DFT results

When KRbSr2Cl6 [Cmmm] is calculated with PBE+D3(BJ)+SOC (remark: doubtful: it includes the strain energy of another functional's geometry), the mixing enthalpy with respect to P4/mbm RbSrCl3 and P4/mbm KSrCl3 is 0.591 meV/atom.